{"formula": "MgZn₄Se₅", "sg": "#156", "xc": "MPB, on r2SCAN with the gap of HSE06", "smallest distance between the centers of two waveguides for 1310 nm light [nm]": 1507}
{"formula": "PtHfS4", "sg": "R-3m", "xc": "MPB, on r2SCAN+rVV10 with the gap of HSE06", "smallest distance between the centers of two waveguides for 1310 nm light [nm]": 921}
{"formula": "Rb₂TiAl₂P₄", "sg": "#132", "xc": "MPB, on r2SCAN+rVV10 with the gap of HSE06", "smallest distance between the centers of two waveguides for 1310 nm light [nm]": 1289}
{"formula": "MoB2S4", "sg": "P-6m2", "xc": "MPB, on r2SCAN+rVV10 with the gap of HSE06", "smallest distance between the centers of two waveguides for 1310 nm light [nm]": 970}